First-principles data

Cu [Fm-3m], in hydrostatic tension; DFT-r2SCAN; distance between the Cu-Cu neighbours that the load stretches most (at 0% mean linear strain) 2.527 Å; distance between the Cu-Cu neighbours that the load stretches most (at 0.8% mean linear strain) 2.547 Å; distance between the Cu-Cu neighbours that the load stretches most (at 2% mean linear strain) 2.577 Å; distance between the Cu-Cu neighbours that the load stretches most (at 4% mean linear strain) 2.628 Å; distance between the Cu-Cu neighbours that the load stretches most (at 6% mean linear strain) 2.678 Å; distance between the Cu-Cu neighbours that the load stretches most (at 8% mean linear strain) 2.729 Å